DFT results

When trigonal Br$_{2}$Ni (P$\bar{3}$m1, #164) (3 GPa) is calculated with rVV10, the bulk modulus is 51 GPa. When Br2Ni (R-3m) at ambient pressure is measured, the bulk modulus is 26.8 GPa.